Computed values

r2SCAN meta-GGA gives an H atom (of a hydroxyl; nearest O at 0.976 and 1.81 Å; its O has Zn at 1.91 Å (which has 4 O), In at 2.30 Å (6 O)) at interstitial H (charge +1; as a hydroxyl; nearest metals Zn at 2.4 Å, In at 2.6 Å, In at 2.8 Å, In at 2.9 Å and In at 3.0 Å) in amorphous In-Zn mixed oxide with a molar In-to-Zn ratio of 2:1 (remark: such values missed their lab check, which had only other elements; a learned potential made the glass; the structure isn't a minimum in HSE06) a ²H C_Q of 0.254 MHz and an EFG tensor asymmetry of 0.09.